Calculated properties

Calculations on the recoil ejection of OH from the surface of fluorinated monoclinic HfO2(001), with 7.6 bridging F per nm², then modified (added HF: 0.9 per nm²) (OH with 2 O-Hf bonds to the surface given 7.634 eV of translational energy straight out along the normal, its O starting 0.96 Å under the highest atom, single run in a 1.06 nm² cell at 0 K) with r²SCAN molecular dynamics yield an OH kinetic energy perpendicular to the surface at 5.96 fs of 6.20 eV, an OH kinetic energy perpendicular to the surface at 12.97 fs of 3.81 eV, an OH kinetic energy perpendicular to the surface at 21.56 fs of 2.13 eV, an OH kinetic energy perpendicular to the surface at 33.56 fs of 1.25 eV, an OH kinetic energy perpendicular to the surface at 46.82 fs of 0.91 eV and an OH kinetic energy perpendicular to the surface at 63.74 fs of 0.66 eV.